First-principles data

initially bare Si(111), with adatoms and rest atoms (2×2), after adsorbing 3.9 Cl per nm², removal of one surface atom as SiCl4(g), 1.53 nm² cell by r2SCAN+rVV10 (remark: not checked against measurements; an upper bound) => ΔE_removal at the most favorable site found, with any ligands drawn from the surface 4.79 eV
dissociation of adsorbed O2 into 2 adsorbed O atoms on Hf/N-terminated HfN(100) by rev-vdW-DF2 (remark: this method missed its lab check; no saddle was found on the path) => maximum energy along the proposed reaction path, relative to the adsorbed reactant 0.00 eV, E_max(proposed path) − E(gas-phase reactant) -4.17 eV
monoclinic HfO2, hafnium–oxygen divacancy, O site, CN = 3 (Hf), d_avg = 2.08 Å, M = 1 μB (q = -1), 0 μB (q = -2) by HISS + one-dimensional multiphonon theory with HSE06 coupling (remark: one charge is never the lowest (negative U); the host also self-traps holes; from an extrapolated curve; near or past the s-wave limit, so it only shows fast capture; such values missed their lab check badly, and real capture can be far faster) => hole-capture cross section of the -2 charge state at room temperature, direct multiphonon process 1e-13 cm²
O-doped AlP (F-43m, 3.8×10²⁰ cm⁻³, 1.56% of P sites substituted), neutral impurities periodically arranged on sites of 3m symmetry, undoped crystal's r2SCAN cell dimensions, no spin-orbit interaction by TASK on r2SCAN geometries (remark: not checked against measurements) => O-projected weight of the conduction-band edge 0.9 %, conduction band edge spin splitting (minority minus majority) -0.040 eV
ZnS (F-43m), Mg on Zn's site at the Zn core of the 30° Shockley partial, Burgers vector 1/6⟨112⟩, line along ⟨110⟩, glide plane (111), core structure: glide set, unreconstructed, one defect per 15.2 Å of line by dielectric-dependent r2SCAN hybrid on r2SCAN geometries (remark: the same calculation in r2SCAN missed its lab check in Si) => binding energy to the dislocation in charge state 0 (positive = attractive) 0.09 eV
the reaction Al(CH3)ClF* → Al(CH3)Cl* + F* on Al/Ru-terminated RuAl(110) by r2SCAN+rVV10//rev-vdW-DF2 (remark: the same calculation in rev-vdW-DF2 missed its lab check; no saddle was found on the path; the slab's lower magnetic state isn't used; the top lies below the separated reactants or products) => maximum energy along the proposed reaction path, relative to the adsorbed reactant 0.45 eV, E_max(proposed path) − E(gas-phase reactant) -1.76 eV
the reaction CH3NCH2* → CH3NCH* + H* on Ni(111) by rev-vdW-DF2 (remark: not checked against measurements) => surface reaction energy ΔE, each adsorbate in its own cell -0.47 eV
amorphous organosilicate dielectric (SiCOH) containing one -CH3 group per silicon atom (simulated as Si22C22O33H66), one Kr atom, at the migration bottleneck of one glass model, centred 1.75 Å from the nearest atom before gas insertion, tightest contact 2.79 Å from guest Kr to host H by r2SCAN on r2SCAN+rVV10 geometries (remark: not checked against measurements; the glass is a bond-switching model; the barrier is only a lower bound for its path; one of the path's saddles is unconfirmed, so the barrier may be too low) => percolation barrier for permeation through the glass, measured from the free gas 0.50 eV, percolation barrier for diffusion through the glass, measured from the deepest site 0.44 eV
second transition state of OH⁻-induced Si-Si bond cleavage in the Si cluster model Si(SiH3)(OH)2-SiH3 in aqueous solution, 6 further explicit waters, etchant at 1 mol/L, associative path; at this point: Si-Si breaks by ωB97M-V/SMD//B3LYP-D4 => Wiberg bond index of the Si–Si bond to the leaving group 0.38, IAO charge on the central Si atom 1.39 e, IAO partial charge of the leaving silicon atom -0.15 e
Al3O3N in the amorphous state, one Ne atom, at one cell's bottleneck, in a ring of 6 Al, 3 N and 3 O atoms, centred 1.12 Å from the nearest atom of the undisturbed glass, closest contact Ne to Al 2.12 Å by r2SCAN+rVV10 (remark: a learned potential made the glass; bonds of the glass change; the top is approximate, as no saddle converged) => hop length 2.8 Å, max. net displacement of a matrix atom in the diffusion jump 0.6 Å, ΔE‡ for that one hop from the shallower to the deeper site (coarser settings) 0.22 eV, activation energy for that single hop out of the deeper well (coarser computational settings) 1.23 eV
hydrogen interstitial defect in amorphous In-Ga-Zn oxide of metal composition In:Ga:Zn = 2:1:1, EF at CBM, ½H2 as reference state, 171-atom structure no. 6 by DFT-r2SCAN (remark: a learned potential made the glass; the activation energy is too high, to judge by measurements) => formation plus migration energy for long-range diffusion, from the lowest-energy site, charge state +1 -0.09 eV
Se-doped BP (F-43m, 6.7×10²⁰ cm⁻³, 1.56% of P sites substituted), periodically doped with neutral impurities, r2SCAN cell parameters from before doping, excluding SOC by TASK on r2SCAN geometries (remark: not checked against measurements) => electron–dopant scattering potential (rms matrix element × cell volume) for states 0.69 Å⁻¹ apart and 0.04 eV from the band edge 6 eV Å³
In-Ga-Zn oxide (amorphous, 3:2:1 metal atomic ratio), O atom (bonded to 2 In and 1 Ga; 2.92 Å from the defect) at an O vacancy (charge 0; the missing O was bonded to 2 In and 1 Ga; nearest metals In at 1.5 Å, In at 1.8 Å, Ga at 2.2 Å, In at 3.6 Å and Ga at 3.7 Å) by DFT-r2SCAN (remark: such values missed their lab check; a learned potential made the glass; the structure isn't a minimum in HSE06) => C_Q(¹⁷O) 4.00 MHz, quadrupolar asymmetry 0.24
AlCl3 on Al/Co-terminated CoAl(110) with 3.3 preadsorbed PF3 per nm², A = 0.91 nm² by rev-vdW-DF2 => adsorbate net charge from Bader charge analysis -0.10 e, work function change upon adsorption, ΔΦ 0.32 eV, highest-frequency harmonic mode of the adsorbate 537 cm^-1
HCl adsorbed on a silicon-terminated CoSi2(111) slab precovered with 10.8 hydrogen atoms per nm², A = 1.12 nm² by optB88-vdW//rev-vdW-DF2 (remark: the same calculation in rev-vdW-DF2 missed its lab check on clean surfaces) => binding energy to the surface (negative if bound) -0.29 eV, weakening of adsorption relative to the clean surface (positive if weaker) -0.04 eV
4H-SiC (P63mc), Cl on C's site next to interstitial F, on the hexagonal site of C, net spin 1 μB at charge +1 and 0 μB at charge 0 by DFT-r2SCAN (remark: depends on the cell's size; from an extrapolated curve; such barriers missed their lab check, and real ones can be far lower) => ΔEb for hole capture, q = 0 (classical, from potential energy curves along the configuration coordinate) 1.49 eV